DFT results

Formula; Space group; System; Functional; Remark; Result
Zr2HF; P-4m2; -; MACE-MPA-0 (machine-learned potential); doubtful: it relaxed to a cell whose proportions differ from the given one's by over 8%; wavenumber of the lowest-lying optical phonon at the Brillouin zone centre (negative if imaginary) 115.2 cm-1
K2Cd3Ga3; R3m; -; PET-MAD-S 1.6 (machine-learned potential); -; wavenumber of the lowest-lying optical phonon at the Brillouin zone centre (negative if imaginary) 19.45 cm-1
NiPdSi2; P21; -; PET-OMat-S (machine-learned potential); -; wavenumber of the lowest-lying optical phonon at the Brillouin zone centre (negative if imaginary) 78.11 cm-1
WCrO6; -; sheet; DFT (PBEsol); -; wavenumber of the lowest-lying optical phonon at the Brillouin zone centre (negative if imaginary) -84.64 cm-1
Co2AgAl; Fm-3m; -; PET-OMat-S (machine-learned potential); -; wavenumber of the lowest-lying optical phonon at the Brillouin zone centre (negative if imaginary) 166.6 cm-1
GaAlSb2; P3m1; -; DFT (PBEsol); -; wavenumber of the lowest-lying optical phonon at the Brillouin zone centre (negative if imaginary) 41.22 cm-1
SnO2; P42/nmc; -; revPBE; -; wavenumber of the lowest-lying optical phonon at the Brillouin zone centre (negative if imaginary) 52.83 cm-1
rhombohedral KNbO3; R3m; -; PET-OMAD-S (machine-learned potential); -; wavenumber of the lowest-lying optical phonon at the Brillouin zone centre (negative if imaginary) 174.3 cm-1
ordered Hf0.5Zr0.5O2; Cmmm; -; r2SCAN meta-GGA; -; wavenumber of the lowest-lying optical phonon at the Brillouin zone centre (negative if imaginary) 113.8 cm-1
Ti3Al; P63/mmc; +3.6% shear strain between [0001] and [1-100]; DFT (PBEsol); -; wavenumber of the lowest-lying optical phonon at the Brillouin zone centre (negative if imaginary) 141.4 cm-1
NaCuSc2Te4; P4/mmm; -; PET-OMAD-S (machine-learned potential); -; wavenumber of the lowest-lying optical phonon at the Brillouin zone centre (negative if imaginary) -63.22 cm-1
ordered AlAs0.5Sb0.5; R3m; -; DFT (PBE); -; wavenumber of the lowest-lying optical phonon at the Brillouin zone centre (negative if imaginary) 59.88 cm-1
Li2HfWO6; C2; -; DFT (PBE); -; wavenumber of the lowest-lying optical phonon at the Brillouin zone centre (negative if imaginary) 76.29 cm-1
V2TaNbO8; C2/m; -; PET-OMat-S (machine-learned potential); -; wavenumber of the lowest-lying optical phonon at the Brillouin zone centre (negative if imaginary) -94.20 cm-1
Cd2HfSnO6; C2/m; -; SevenNet-0+D3(BJ) (machine-learned potential); -; wavenumber of the lowest-lying optical phonon at the Brillouin zone centre (negative if imaginary) -47.32 cm-1
Pb2SrCaTi4O12; I4/mmm; -; SevenNet-0 (machine-learned potential); -; wavenumber of the lowest-lying optical phonon at the Brillouin zone centre (negative if imaginary) -152.7 cm-1
ordered Sn0.5Ge0.5O2; Cmmm; biaxially strained by +1% in the (001) plane; rigid-ion Morse (force field); -; wavenumber of the lowest-lying optical phonon at the Brillouin zone centre (negative if imaginary) 168.3 cm-1
Rb3Cl2Br; P-3m1; -; optB88-vdW; -; wavenumber of the lowest-lying optical phonon at the Brillouin zone centre (negative if imaginary) 71.96 cm-1
Mg2ZnO3; P-6m2; ε_[1-100] = +2.4%, uniaxial; DFT (PBE); -; "wavenumber of the lowest-lying optical phonon at the Brillouin zone centre (negative if imaginary) 101.2 cm-1; average high-frequency dielectric constant 3.553; directionally averaged long-wavelength refractive index 1.885"
Ta3VO10; Pm; +1.5% (100) biaxial strain, out-of-plane dimension fixed; PET-MAD-S 1.6 (machine-learned potential); -; wavenumber of the lowest-lying optical phonon at the Brillouin zone centre (negative if imaginary) -195.1 cm-1
Sc3AlN4; Cmmm; -; r2SCAN meta-GGA; -; wavenumber of the lowest-lying optical phonon at the Brillouin zone centre (negative if imaginary) 180.2 cm-1
zinc-blende GaAs; F-43m; -3% biaxial strain in the (001) plane; revPBE; -; wavenumber of the lowest-lying optical phonon at the Brillouin zone centre (negative if imaginary) 262.5 cm-1
Au3Cu; Pm-3m; +1.5% biaxial strain in the (001) plane, other dimensions held; PET-OMat-S (machine-learned potential); -; wavenumber of the lowest-lying optical phonon at the Brillouin zone centre (negative if imaginary) 66.80 cm-1
Ir3Co2Al5; C2/m; -; PET-OMat-S (machine-learned potential); -; wavenumber of the lowest-lying optical phonon at the Brillouin zone centre (negative if imaginary) 117.4 cm-1